DFT results

formula	symmetry	system	method	remark	result
TaN	P-62m	vacancy-mediated migration of Sn, on Ta's site, paired with a vacancy of Ta	RPBE on r2SCAN geometries	not checked against measurements; activation energies built on it missed their lab check	migration energy along [001] 4.46 eV; upper limit on the migration energy for diffusion in all three dimensions 6.80 eV; maximum saddle-point energy of the dopant-moving jumps, with the lowest dopant–vacancy pair as zero 0.99 eV
HCOOH adsorbed on Mo(110) precovered with 1.8 CH2CHCHCH2 per nm²	-	1.12 nm² cell	rev-vdW-DF2	this method missed its lab check on clean surfaces; the layer has a lower arrangement that the search missed	energy of adsorption (negative = exothermic) -1.63 eV; E_ads − E_ads(clean surface), positive if weaker 0.06 eV
clean InN(10-10)	-	reaction C3H8(g) → CH(CH3)2* + H* (dissociative adsorption; CH(CH3)2 goes to the In atom and H to the N atom) at two top atoms that face each other across a trough (bare In and bare N), 1.61 nm² cell	RPBE//r2SCAN+rVV10	not checked against measurements	adsorption energy of the reactant before it reacts (negative values mean binding) 0.22 eV; E_rxn (product vs. separated reactants) -0.41 eV
non-crystalline In–Ga–Zn oxide with [In]:[Ga]:[Zn] = 5:1:6	-	Zn atom (bonded to 4 O; 3.02 Å from the defect) at an O vacancy holding one H (charge -1; as H on metal; the missing O was bonded to 4 In; nearest metals In at 1.5 Å, In at 2.1 Å, In at 2.2 Å, In at 2.5 Å and Zn at 3.7 Å)	HSE06 on r2SCAN geometries	such values missed their lab check; a learned potential made the glass; it may ionize in a larger cell; metals trap two of the electrons, and in HSE06 such forms are almost never as stable as charge +1	⁶⁷Zn C_Q 19.9 MHz